DFT results

Q: What does MACE-MPA-0 (machine-learned potential) give for the Zr-Ag-In compound Zr5AgIn4 (P4/mmm, No. 123)?
A: The cell volume per atom is 21.7 Å^3/atom.

Task: estimate the HSE06 result for the (010) surface of YSbS3 (P21/m) (8.1 Å film).
Answer: electron affinity χ 3.69 eV

Q: What does LDA give for the (001) face of potassium palladium telluride (K2Pd3Te4) (Fmmm, No. 69) (13.5 Å film) (remark: doubtful: it includes the strain energy of another functional's geometry)?
A: The surface energy is 0.12 J/m2.

Q: What does PET-OMAD-S (machine-learned potential) give for the Ba-Au-Ga-Al compound BaAu2GaAl (I-4m2, No. 119)?
A: The lowest q = 0 optical phonon frequency ν_opt (minus sign if imaginary) is 62.30 cm⁻¹.

Task: estimate the r2SCAN result for Co_Zn in Mn6ZnGeN2 (P4/mmm, No. 123) (1 in 4) (remark: doubtful).
Answer: electronic DOS in a window of about ±0.4 eV centered on the Fermi energy 0.453 states/eV per atom, spin polarisation near the Fermi level -42.04 %, cell spin magnetic moment 59.34 μ_B and largest single-site spin moment (m_max) 3.358 μ_B

Q: What does MACE-MPA-0 (machine-learned potential) give for the Co-Al-Ag-Cu compound Co6AlAgCu6 (Pm, No. 6)?
A: The enthalpy of formation is 0.06 eV per atom.

Q: What does HSE06 give for neutral V_Al (site 4 of 5) in Sr-Au-Al compound Sr2AuAl7 (P4mm, No. 99) (40-atom cell)?
A: The electronic DOS in a window of about ±0.4 eV centered on the Fermi energy is 0.282 states/eV per atom.

Q: What does HSE06 give for Al_Zn in cadmium mercury zinc telluride (CdHgZn2Te4) (Pmm2, No. 25) (1 in 8) (remark: doubtful: it includes the strain energy of another functional's geometry)?
A: The substitution energy E_sub is 1.22 eV.

Task: estimate the HSE06 result for Ge_Sb in K2Li4AsSb (Pmm2, No. 25) (1 in 4).
Answer: calculated ε(lowest unoccupied) − ε(highest occupied) 0.586 eV, cell spin magnetic moment 0.999 μ_B and largest single-site spin moment (m_max) 0.256 μ_B

Task: estimate the r2SCAN result for Bi_S in chalcopyrite CuAlS2 (1 in 16).
Answer: lattice constant a 5.352 Å, c lattice constant 10.59 Å, average of the 4 shortest interatomic distances from the doping site 2.614 Å and ΔV_atom/V_atom 3.276 %

Task: estimate the EAM (force field) result for the Fe-Pt-Pd-Ni compound FePtPdNi (R3m, No. 160) (remark: without LO-TO splitting).
Answer: highest-frequency Γ mode without LO–TO splitting 252 cm⁻¹

Q: What does vdW-DF-cx give for Se_F in K3H2F (Immm, No. 71) (1 in 5)?
A: The cell spin magnetic moment is 1 μ_B and the largest single-site spin moment (m_max) is 0.365 μ_B.